Computed values

- a-SiO₂ with a surface OH coverage of 4.1 per nm², tricarbonyl(trimethylenemethane)ruthenium adsorbed on a full inhibitor layer of octylphosphonic acid (bound by OctPO3H2 + OH* → PC8H18O3* + H2O; 4.1 per nm²), less one molecule per cell,, slab cell with a surface area of 1.45 nm²: r2SCAN+rVV10 (remark: one patch of a glass that a learned potential made; the reference layer relaxed to a lower form; the slab has a lower form) closest approach of the molecule's C to any inhibitor H atom 2.64 Å, vertical distance of the precursor's Ru above the undisturbed layer's highest heavy atom 1.2 Å, net molecular charge in the adsorbed state (Bader partitioning) 0.00 e
- bare TiN(100), reaction [C2H6N]* + Ru(acac)2(CO)2 → [C2H6N]Ru(acac)2(CO)* + CO (Ru(acac)2(CO)2 = bis(acetylacetonato)dicarbonylruthenium) at a full inhibitor layer of bis(dimethylamino)dimethylsilane (bound by SiMe2(NMe2)2 → SiC4H12N* + C2H6N*; 1.1 per nm²), 1.78 nm² cell: rev-vdW-DF2//r2SCAN+rVV10 (remark: not checked against measurements) reaction energy from the separated reactants to the separated products 1.67 eV
- hydroxylated wurtzite ZnO(0001) (5.6 bridging OH/nm²), reaction Ru(tmm)(CO)3 → RuC7H6O3* (in which the surface's O-H bond parts; Ru(tmm)(CO)3 = tricarbonyl(trimethylenemethane)ruthenium) at a full inhibitor layer of (dimethylamino)trimethylsilane (bound by SiMe3(NMe2) + H* → SiC3H9* + C2H7N; 2.8 per nm²), less one molecule per cell,, 1.44 nm² supercell, gas pressure 10 Pa: transition-state theory on r2SCAN+rVV10 (remark: not checked against measurements; other bonds change too; the polar slab has an unscreened field; the product can fall back, so it assumes a further step that takes 1 s; with estimated vibrations) lg(r_net / s⁻¹) per site, competing pathways excluded, T = 150 °C -1.8, lg(r_net / s⁻¹) per site, competing pathways excluded, T = 250 °C -4.3, lg(r_net / s⁻¹) per site, competing pathways excluded, T = 350 °C -6.1
- 4H-SiC(0001) with 1 ML of H (one atop each surface Si), MoCl5 adsorbed, 0.98 nm² supercell, gas pressure 10 Pa: transition-state theory on rev-vdW-DF2//r2SCAN+rVV10 (remark: not checked against measurements; on the hexagonally stacked one of this polytype's two terraces) log10 of the fractional coverage of physisorbed or chemisorbed intact molecules in equilibrium with the gas at 250 °C, not counting reactions -10.1
- bare WC(0001) with an outermost W layer, tetrakis(dimethylamido)hafnium adsorbed on a full inhibitor layer of aniline (bound by aniline → C6H6N* + ½ H2; 3.4 per nm²), slab cell with a surface area of 0.88 nm²: transition-state theory on optB88-vdW//r2SCAN+rVV10 (remark: not checked against measurements; crowded by its periodic images; the layer has a lower form; with estimated vibrations) activation energy for molecular desorption from the Arrhenius equation at 250 °C 1.11 eV, common logarithm of k_des in s⁻¹ for the molecularly adsorbed species leaving intact at 150 °C 5.8, common logarithm of k_des in s⁻¹ for the molecularly adsorbed species leaving intact at 250 °C 8.4, common logarithm of k_des in s⁻¹ for the molecularly adsorbed species leaving intact at 350 °C 10.1
- Si0.5Ge0.5(100), with OH on each dimer's Si and H on its Ge, on alternate sides of the row, reaction OH* + aniline → NHPh* + H2O, 1.22 nm² cell, gas at 10 Pa: transition-state theory on rev-vdW-DF2//r2SCAN+rVV10 (remark: this method missed its lab check on sticking probabilities; a higher saddle may lie on the way; one random arrangement of the alloy) log10(k_rev/s⁻¹) at 250 °C 0.8
- GaN(0001) with a mixed 3:1 OH:H₂O termination, one group on every top Ga atom, reaction MoCl5 → MoCl5* (in which the surface's O-H bond parts), 1.05 nm² supercell, gas pressure 10 Pa: transition-state theory on HSE06-D3(BJ)//r2SCAN+rVV10 (remark: r2SCAN+rVV10 missed its lab check on sticking probabilities; a lower, reacted state exists; from a constrained structure, not a true saddle; includes a surface proton's move; the polar slab has an unscreened field; the slab has a lower form; with estimated vibrations) log10 of the forward rate constant from the adsorbed state (s⁻¹) at 250 °C -2.8
- monoclinic HfO₂(1̄11) hydroxylated to 2.3 OH/nm² at terminal sites and 2.3 OH/nm² at bridging sites, MoCl5 adsorbed, slab cell with a surface area of 1.31 nm²: r2SCAN+rVV10 (remark: includes a rearrangement of the surface) adsorption-induced dipole moment per cell, positive if its positive end points away from the surface -0.40 e Å, ZPE correction to the adsorption energy 0.04 eV, ΔS_ads^harm at 250 °C, 1 bar -182 J/(mol K)
- clean (0001) surface of ruthenium, bis(ethylcyclopentadienyl)ruthenium adsorbed on a full inhibitor layer of (diethylamino)trimethylsilane (bound by SiMe3(NEt2) → SiC7H18N* + ½ H2; 1.9 per nm²), less one molecule per cell,, 1.57 nm² supercell, gas pressure 10 Pa: transition-state theory on rev-vdW-DF2//r2SCAN+rVV10 (remark: not checked against measurements; the inhibitors move aside, over an unknown barrier; with estimated vibrations) log10 of the fractional coverage of physisorbed or chemisorbed intact molecules in equilibrium with the gas at 250 °C, not counting reactions 0.0
- clean (111) surface of copper, reaction SiH3(NSi2H6) → SiH2(NSi2H6)* + H* at a full inhibitor layer of butanethiol (bound by BuSH → C4H9S* + ½ H2; 6.1 per nm²), less one molecule per cell,, 1.48 nm² supercell, gas pressure 10 Pa: transition-state theory on rev-vdW-DF2//r2SCAN+rVV10 (remark: not checked against measurements; from a constrained structure, not a true saddle; the top may be a constrained point on the way into the layer; with estimated vibrations) Arrhenius Ea of the reaction from the adsorbed state at 250 °C 0.65 eV, log10 of the forward rate constant from the adsorbed state (s⁻¹) at 250 °C 3.7, log10(k_rev/s⁻¹) at 250 °C 12.3, log10 γ (γ = reaction probability per collision) at 250 °C -9.6
- amorphous Si3N4 with 4.3 NH2 and 4.3 NH per nm², reaction N-H* + Cu(hfac)2 → N-Cu(hfac)* + Hhfac (Cu(hfac)2 = bis(hexafluoroacetylacetonato)copper), 2.33 nm² cell: optB88-vdW//r2SCAN+rVV10 (remark: r2SCAN+rVV10 missed its lab check on barriers; a lower, reacted state exists; an unconfirmed saddle; its edge-sharing tetrahedra may be unusually reactive; one patch of a glass that a learned potential made; the saddle may be that of another motion; the slab has a lower form) activation energy Ea referenced to the adsorbed state 1.14 eV
- hydroxylated rutile-type SnO₂(110) with 4.7 μ1-OH and 4.7 μ2-OH per nm², reaction O-H* + Hf(NMe2)4 → O-Hf(NMe2)3* + HNMe2 (Hf(NMe2)4 = tetrakis(dimethylamido)hafnium), 1.29 nm² supercell, gas pressure 10 Pa: transition-state theory on rev-vdW-DF2//r2SCAN+rVV10 (remark: this method missed its lab check on sticking probabilities; a lower, reacted state exists; an electron probably moves on adsorption; an upper limit; includes a surface proton's move; no saddle was found; sensitive to the slab's thickness) lg(r_net / s⁻¹) per site, competing pathways excluded, T = 150 °C 4.1, lg(r_net / s⁻¹) per site, competing pathways excluded, T = 250 °C 4.1, lg(r_net / s⁻¹) per site, competing pathways excluded, T = 350 °C 4.0, lg(r_net / s⁻¹) per site, competing pathways excluded, T = 450 °C 4.0
- bare W(110), reaction MoO2(acac)2 → C10H13MoO6* + H* (by C-H scission; MoO2(acac)2 = bis(acetylacetonato)dioxomolybdenum) at a full inhibitor layer of acetic acid (bound by AcOH → C2H3O2* + ½ H2; 7.4 per nm²), less one molecule per cell,, 1.48 nm² cell: rev-vdW-DF2//r2SCAN+rVV10 (remark: not checked against measurements; a product has no bond to the surface, and might desorb) reaction energy before product desorption, relative to the separated reactants -0.20 eV
- bare Pt(111), reaction [C5H4N]* + Ru(tmm)(CO)3 → [C5H4N]Ru(tmm)(CO)2* + CO (Ru(tmm)(CO)3 = tricarbonyl(trimethylenemethane)ruthenium) at a full inhibitor layer of pyridine (bound by pyridine → C5H4N* + ½ H2; 4.2 per nm²), less one molecule per cell,, 1.67 nm² cell: r2SCAN+rVV10 (remark: not checked against measurements; from a constrained structure, not a true saddle) ETS − E(separated reactants) 3.05 eV, activation energy Ea referenced to the adsorbed state 3.66 eV
- amorphous Ta2O5 with 4.7 OH per nm², carrying the product of O-H* + MoO2(acac)2 → O-MoO2(acac)* + Hacac, reaction MoO2(acac)* + H2 → MoHO2* + Hacac, 1.27 nm² cell, gas at 10 Pa: transition-state theory on r2SCAN+rVV10 (remark: not checked against measurements; one patch of a glass that a learned potential made; the precursor's own reaction is doubtful; the reference surface relaxed to a lower form; the slab has a lower form) lg(r_net / s⁻¹) per site, competing pathways excluded, T = 150 °C -13.1, lg(r_net / s⁻¹) per site, competing pathways excluded, T = 250 °C -9.9, lg(r_net / s⁻¹) per site, competing pathways excluded, T = 350 °C -7.8, lg(r_net / s⁻¹) per site, competing pathways excluded, T = 450 °C -6.3
- clean NiSi(010) (Pnma setting, b the shortest axis), reaction C4H9S* → C4H9* + S* at a full inhibitor layer of butanethiol (bound by BuSH → C4H9S* + H*; 4.4 per nm²), slab cell with a surface area of 1.13 nm²: RPBE//r2SCAN+rVV10 (remark: r2SCAN+rVV10 missed its lab check on layers' densities and losses; a lower path may exist; the slab has a lower form) activation barrier 0.58 eV
- Si(100)-(2×1), with one NH2 and one H on each dimer, and every NH2 on the same side of the row, HfCl4 adsorbed, 1.18 nm² cell: transition-state theory on r2SCAN+rVV10 (remark: not checked against measurements) activation energy for molecular desorption from the Arrhenius equation at 250 °C 1.68 eV, log10(A_des / s⁻¹) for molecular desorption at 250 °C 18.4, common logarithm of k_des in s⁻¹ for the molecularly adsorbed species leaving intact at 150 °C -1.7, common logarithm of k_des in s⁻¹ for the molecularly adsorbed species leaving intact at 250 °C 2.1, common logarithm of k_des in s⁻¹ for the molecularly adsorbed species leaving intact at 350 °C 4.7, common logarithm of k_des in s⁻¹ for the molecularly adsorbed species leaving intact at 450 °C 6.6
- bare Mo(110), reaction [C5H14NSi]* + Mo(MeCp)(CO)2(NO) → MeCp* + [C5H14NSi]Mo(CO)2(NO)* (Mo(MeCp)(CO)2(NO) = dicarbonyl(methylcyclopentadienyl)(nitrosyl)molybdenum) at a full inhibitor layer of (dimethylamino)trimethylsilane (bound by SiMe3(NMe2) → SiC5H14N* + ½ H2; 2.0 per nm²), 1.54 nm² cell, gas at 10 Pa: transition-state theory on r2SCAN+rVV10 (remark: not checked against measurements; from a constrained structure, not a true saddle; with estimated vibrations) log10 of the forward rate constant from the adsorbed state (s⁻¹) at 250 °C -10.9
- clean (0001) surface of cobalt, bis(cyclopentadienyl)cobalt adsorbed on a full inhibitor layer of acetic acid (bound by AcOH → C2H3O2* + ½ H2; 6.8 per nm²), less one molecule per cell,, slab cell with a surface area of 1.47 nm²: rev-vdW-DF2//r2SCAN+rVV10 (remark: not checked against measurements; its electronic state is in doubt; the inhibitors move aside, over an unknown barrier) ΔE_ads for the molecularly adsorbed state (negative = stable) -0.70 eV
- a-Al₂O₃ with a surface OH coverage of 7.2 per nm², reaction ZnEt2 → ZnEt* + Et* (ZnEt2 = diethylzinc), 1.11 nm² supercell, gas pressure 10 Pa: transition-state theory on r2SCAN+rVV10 (remark: this method missed its lab check on sticking probabilities; an approximate top, which may be no true saddle; one patch of a glass that a learned potential made; other bonds change too; the product can fall back, so it assumes a further step that takes 1 s; the slab has a lower form; with estimated vibrations) lg(r_net / s⁻¹) per site, competing pathways excluded, T = 150 °C -11.5, lg(r_net / s⁻¹) per site, competing pathways excluded, T = 250 °C -12.0, lg(r_net / s⁻¹) per site, competing pathways excluded, T = 350 °C -12.3, lg(r_net / s⁻¹) per site, competing pathways excluded, T = 450 °C -12.5
- clean (001) surface of C54-TiSi₂, reaction C2H5O* → C2H4 + OH* at a full inhibitor layer of ethanol (bound by EtOH → C2H5O* + H*; 5.1 per nm²), slab cell with a surface area of 1.57 nm²: transition-state theory on r2SCAN+rVV10 (remark: this method missed its lab check on layers' densities and losses; a lower path may exist; the loss may only thin the layer; the slab has a lower form) lg(r_net / s⁻¹) per site, competing pathways excluded, T = 150 °C -4.7, lg(r_net / s⁻¹) per site, competing pathways excluded, T = 250 °C -1.4, lg(r_net / s⁻¹) per site, competing pathways excluded, T = 350 °C 0.9, lg(r_net / s⁻¹) per site, competing pathways excluded, T = 450 °C 2.6
- hydroxylated (0001) surface of hexagonal La₂O₃ with 10.0 OH groups per nm², reaction O-H* + MoCl5 → O-MoCl4* + HCl at a full inhibitor layer of aniline (bound by aniline + OH* → C6H6N* + H2O; 3.3 per nm²), less one molecule per cell,, slab cell with a surface area of 1.20 nm²: rev-vdW-DF2//r2SCAN+rVV10 (remark: not checked against measurements; from a constrained structure, not a true saddle; the slab has a lower form; the surface has many forms, and lower ones may exist; the true top may be higher) ETS − E(separated reactants) -1.56 eV, ΔETS, inhibited minus uninhibited surface, each at its best site 1.73 eV
- amorphous MoO3 with 4.1 OH per nm² (a model of molybdenum's native oxide), carrying the product of O-H* + Ru(acac)2(CO)2 → O-Ru(acac)(CO)2* + Hacac, H2 adsorbed, slab cell with a surface area of 1.46 nm²: transition-state theory on rev-vdW-DF2//r2SCAN+rVV10 (remark: not checked against measurements; one patch of a glass that a learned potential made; the precursor's own reaction is doubtful) common logarithm of k_des in s⁻¹ for the molecularly adsorbed species leaving intact at 250 °C 13.0, common logarithm of k_des in s⁻¹ for the molecularly adsorbed species leaving intact at 350 °C 12.9, common logarithm of k_des in s⁻¹ for the molecularly adsorbed species leaving intact at 450 °C 12.8
- model of the native oxide film on cobalt, wurtzite CoO(0001) with bridging OH at a surface density of 5.7 nm⁻², reaction O-H* + Ru(EtCp)2 → O-Ru(EtCp)* + EtCpH (Ru(EtCp)2 = bis(ethylcyclopentadienyl)ruthenium) at a full inhibitor layer of 3-hexyne (bound by hexyne + H* → C6H11*; 2.8 per nm²), less one molecule per cell,, 1.40 nm² supercell, gas pressure 10 Pa: transition-state theory on rev-vdW-DF2//r2SCAN+rVV10 (remark: not checked against measurements; this method nearly closes the oxide's gap; with estimated vibrations) log10 of the forward rate constant from the adsorbed state (s⁻¹) at 250 °C -12.0
- AlN(0001), with NH2 on three in four of the top Al atoms and NH3 on the rest, carrying the product of N-H* + MoO2(acac)2 → N-MoO(OH)(acac)2*, reaction MoO(OH)(acac)2* + H2 → MoHO(OH)(acac)* + Hacac, slab cell with a surface area of 1.00 nm²: HSE06-D3(BJ)//r2SCAN+rVV10 (remark: not checked against measurements; the polar slab has an unscreened field; the precursor's own reaction is doubtful) reaction energy before product desorption, relative to the separated reactants -0.25 eV, reaction energy from the separated reactants to the separated products 0.66 eV, energy of desorption of the volatile product 0.90 eV
- Cu₂O(100) surface bearing 5.6 bridging OH groups per nm², representing the native oxide of copper, reaction O-H* + HfCl4 → O-HfCl3* + HCl at a full inhibitor layer of ethanol (bound by EtOH + OH* → C2H5O* + H2O; 5.6 per nm²), less one molecule per cell,, 1.43 nm² supercell, gas pressure 10 Pa: transition-state theory on optB88-vdW//r2SCAN+rVV10 (remark: not checked against measurements; with estimated vibrations) Arrhenius Ea of the reaction from the adsorbed state at 250 °C 0.81 eV, log10(k_rev/s⁻¹) at 250 °C 9.1, log10 γ (γ = reaction probability per collision) at 250 °C -3.5
- bare c-TaN(100) (distorted), tetrakis(ethylmethylamido)hafnium adsorbed, 1.54 nm² supercell, gas pressure 10 Pa: transition-state theory on r2SCAN+rVV10 (remark: not checked against measurements; a structure isn't fully relaxed; the ideal slab's distortion is peculiar to this cell) log10 of the fractional coverage of physisorbed or chemisorbed intact molecules in equilibrium with the gas at 250 °C, not counting reactions 0.0